Simulation summary

formula & space group & case & method & remark & magnetic moment [μB/atom] \\
\hline
monoclinic Cu₂Co₂TeO₆ & C2/m, #12 & - & OFR2 & - & 0.5 \\
CoCl2 & Fm-3m & - & optB88-vdW & not the ground state & 1.0 \\
hexagonal CeAuGe & P6₃mc, #186 & under biaxial strain of -2.4% in the (112̄0) plane & r2SCAN meta-GGA & - & 0.3 \\
Cs2NaFeF6 & Fm-3m & - & HLE17 & - & 0.5 \\
trigonal VMo₂O₈ & P3̄m1, #164 & - & r2SCAN+rVV10+SOC & - & 0.1 \\
rhombohedral CrNbO₃ & R3̄c, #167 & - & DFT (PBEsol) & - & 0.9 \\
rhombohedral Ni₃PtCu & R3m, #160 & at 2.5 GPa & r2SCAN meta-GGA & - & 0.5 \\
tetragonal EuAgTeF & P4/nmm, #129 & - & r2SCANh & - & 1.8 \\
tetragonal BaCeMn₂O₆ & P4/mmm, #123 & - & DFT (PBEsol) & - & 0.8 \\
CaRuO4 & I41/amd & - & OFR2 & - & 0.0 \\
tetragonal Hf₂Ir₂Co₂SnAl & P4̄m2, #115 & - & MS0 & - & 0.4 \\
InCr4NiSe8 & F-43m & +2.25% uniaxial strain along [001], other dimensions held & DFT (PBEsol) & doubtful & 0.8 \\
tetragonal MnCo₂Pt₉ & P4/mmm, #123 & - & r2SCAN meta-GGA & - & 0.9 \\
NbCoNiAl & F-43m & - & revTPSS & doubtful: the cell isn't fully relaxed & 0.3 \\
orthorhombic RhCoPtAl & Pmmm, #47 & magnetic ordering: UUD & DFT-LDA & - & 0.1 \\
UAu2Ge2 & I4/mmm & - & DFT (PBEsol) & not the ground state & 0.5 \\
cubic VNi & Pm3̄m, #221 & - & HSE06 hybrid DFT & - & 1.5 \\
rhombohedral MgV₂ZrO₆ & R3, #146 & (101̄0)-layered antiferromagnetic order & DFT (PBEsol) & - & 0.0 \\
cubic Au₂CoSn & Fm3̄m, #225 & - & optPBE-vdW & not the ground state; doubtful & 0.4 \\
orthorhombic UWB₄ & Cmmm, #65 & - & r2SCAN meta-GGA & - & 0.3 \\
tetragonal Cu₂CrGeSe₄ & I4̄2m, #121 & - & DFT (PBEsol) & - & 0.5 \\
trigonal Ce₂S₂Te & P3̄m1, #164 & - & DFT (PBEsol) & - & 0.4 \\
cubic Rb₂MnFeC₆N₆ & Fm3̄m, #225 & uniaxially strained by -1% along [111] & r2SCAN meta-GGA & - & 0.1 \\
LuFeNO & P4/mmm & - & OFR2 & - & 1.0 \\